rMS-RPBEl predicts that Y6AlGaSe4 (space group C2/m) (remark: doubtful: it includes the strain energy of another functional's geometry) has an Y3GaSe2–Y3AlSe2 mixing energy (Immm endmembers as reference) of 1.483 meV atom⁻¹.